Computed values

Compound & System & Method & Remark & Result \\
\hline
the reaction SiHCl3* → SiCl3* + H* on Ni/Si-terminated NiSi(111) precovered with 2.6 PF3 per nm² & 1.16 nm² cell & harmonic transition-state theory on optB88-vdW//rev-vdW-DF2 & the same calculation in rev-vdW-DF2 missed its lab check on clean surfaces' barriers; may be too fast, as any rise to the separated fragments isn't counted & lg(k$_{fwd}$/s⁻¹) at 200 °C 3.5; lg(k$_{fwd}$/s⁻¹) at 300 °C 4.9; lg(k$_{fwd}$/s⁻¹) at 400 °C 6.0; log10 of the probability of reaction per impinging gas molecule at 300 °C, provided the layer does not block it -7.0 \\
step in which adsorbed CH$_2$C and adsorbed O react to give adsorbed CHC and adsorbed OH on Rh(100) & - & harmonic transition-state theory on optB88-vdW//rev-vdW-DF2 & the same calculation in rev-vdW-DF2 missed its lab check on barriers & log10 of the forward reaction rate per site in s⁻¹ at unit coverages and 200 °C 4.0; log10 of the forward reaction rate per site in s⁻¹ at unit coverages and 300 °C 5.5; log10 of the forward reaction rate per site in s⁻¹ at unit coverages and 400 °C 6.6; base-10 logarithm of the per-site reverse rate constant in s⁻¹ at 300 °C and unit coverages 4.1 \\
elementary step Mo(CH$_2$CHCH$_2$)$_4$* → Mo(CH$_2$CHCH$_2$)$_3$* + CH$_2$CHCH$_2$* on Mo(110) at an O precoverage of 11.4 nm⁻² & 1.75 nm² surface supercell & harmonic transition-state theory on RPBE//rev-vdW-DF2 & the layer has a lower arrangement that the search missed; may be too fast, as any rise to the separated fragments isn't counted; the reactant is unbound in this method, so this means little & lg(k$_{fwd}$/s⁻¹) at 200 °C -17.3; lg(k$_{fwd}$/s⁻¹) at 300 °C -12.2; lg(k$_{fwd}$/s⁻¹) at 400 °C -8.5 \\
elementary step HI_ad → H_ad + I_ad on the Ir(111) surface in the presence of 7.8 coadsorbed CO per nm² & 1.03 nm² surface supercell & harmonic transition-state theory on r²SCAN+rVV10//rev-vdW-DF2 & the same calculation in rev-vdW-DF2 missed its lab check on clean surfaces' barriers; the layer rearranges into a higher form than its reference, and a lower one may exist; an adsorbed state may be short-lived; the saddle is mainly another motion than the bond's breaking & lg(k$_{fwd}$/s⁻¹) at 200 °C 12.4; lg(k$_{fwd}$/s⁻¹) at 300 °C 12.5; lg(k$_{fwd}$/s⁻¹) at 400 °C 12.5 \\
the reaction SiHF* → SiF* + H* on Si-terminated HfSi(210) (axes b < c < a) & - & harmonic transition-state theory on r²SCAN+rVV10//rev-vdW-DF2 & the same calculation in rev-vdW-DF2 missed its lab check on barriers & lg(k$_{fwd}$/s⁻¹) at 200 °C 7.5; lg(k$_{fwd}$/s⁻¹) at 300 °C 8.6; lg(k$_{fwd}$/s⁻¹) at 400 °C 9.3; base-10 logarithm of the per-site reverse rate constant in s⁻¹ at 300 °C and unit coverages 11.9 \\
CHCHCHCHCHCH* → CHCHCHCHCCH* + H* on W(110) & - & harmonic transition-state theory on RPBE//rev-vdW-DF2 & - & lg(k$_{fwd}$/s⁻¹) at 200 °C 12.0; lg(k$_{fwd}$/s⁻¹) at 300 °C 12.2; lg(k$_{fwd}$/s⁻¹) at 400 °C 12.3; base-10 logarithm of the per-site reverse rate constant in s⁻¹ at 300 °C and unit coverages 2.9 \\
the reaction H2* + Cl* → HCl* + H* on Si-terminated NiSi2(111) precovered with 9.5 Cl per nm² & 1.15 nm² cell & harmonic transition-state theory on RPBE//rev-vdW-DF2 & the surface itself rearranges; the barrier may be too high, as the path starts above the reactants' lowest state; the layer rearranges into a higher form than its reference, and a lower one may exist; DFT didn't follow the whole path & log10 of the forward reaction rate per site in s⁻¹ at unit coverages and 200 °C -12.4; log10 of the forward reaction rate per site in s⁻¹ at unit coverages and 300 °C -8.5; log10 of the forward reaction rate per site in s⁻¹ at unit coverages and 400 °C -5.8; base-10 logarithm of the per-site reverse rate constant in s⁻¹ at 300 °C and unit coverages -11.9 \\
the reaction CH3CH2CH2CH3* → CH3CH2CH2CH2* + H* on Al-terminated Ni2Al3(10-11) & - & harmonic transition-state theory on RPBE//rev-vdW-DF2 & the reactant is unbound in this method, so this means little & lg(k$_{fwd}$/s⁻¹) at 200 °C 1.1; lg(k$_{fwd}$/s⁻¹) at 300 °C 2.9; lg(k$_{fwd}$/s⁻¹) at 400 °C 4.3 \\
the reaction Ru(tmm)(CO)3* → Ru(CH2C(CH)CH2)(CO)3* + H* on Al/Ru-terminated RuAl(110) & tmm: trimethylenemethane & harmonic transition-state theory on RPBE//rev-vdW-DF2 & a pose with a barely broken bond is lower & lg(k$_{fwd}$/s⁻¹) at 200 °C 9.4; lg(k$_{fwd}$/s⁻¹) at 300 °C 10.0; lg(k$_{fwd}$/s⁻¹) at 400 °C 10.4 \\
Ru(C$_6$H$_6$)(chd)* to Ru(cyclo[CCHCHCHCHCH])(chd)* + H* conversion on the (10$\bar{1}$5) surface of ruthenium precovered with 5.9 NH per nm² & 1.69 nm² cell, chd: 1,3-cyclohexadiene & harmonic transition-state theory on optB88-vdW//rev-vdW-DF2 & the same calculation in rev-vdW-DF2 missed its lab check on clean surfaces' barriers; the layer rearranges into a higher form than its reference, and a lower one may exist; the search may have missed a lower arrangement of the layer; may be too fast, as any rise to the separated fragments isn't counted & lg(k$_{fwd}$/s⁻¹) at 200 °C 7.5; lg(k$_{fwd}$/s⁻¹) at 300 °C 8.4; lg(k$_{fwd}$/s⁻¹) at 400 °C 9.1; log10 of the probability of reaction per impinging gas molecule at 300 °C, provided the layer does not block it 0.0 \\
the reaction Al(CH3)2Cl* → Al(CH3)2* + Cl* on Al/Ni-terminated NiAl(110) precovered with 8.5 CO per nm² & 0.94 nm² cell & harmonic transition-state theory on RPBE//rev-vdW-DF2 & the saddle has no imaginary mode on a rigid slab; may be too fast, as any rise to the separated fragments isn't counted; the reactant is unbound in this method, so this means little & lg(k$_{fwd}$/s⁻¹) at 200 °C 10.1; lg(k$_{fwd}$/s⁻¹) at 300 °C 10.6; lg(k$_{fwd}$/s⁻¹) at 400 °C 11.0 \\
dissociation of adsorbed cyclo[CH$_2$CH$_2$CH$_2$CH$_2$CH$_2$] into cyclo[CH$_2$CH$_2$CH$_2$CH$_2$CH]* and H* on Co/Si-terminated CoSi$_2$(110) & - & harmonic transition-state theory on optB88-vdW//rev-vdW-DF2 & the same calculation in rev-vdW-DF2 missed its lab check on barriers & lg(k$_{fwd}$/s⁻¹) at 200 °C 2.1; lg(k$_{fwd}$/s⁻¹) at 300 °C 3.9; lg(k$_{fwd}$/s⁻¹) at 400 °C 5.1; base-10 logarithm of the per-site reverse rate constant in s⁻¹ at 300 °C and unit coverages 5.4; log10 of the reaction probability per gas-surface collision at 300 °C -7.0 \\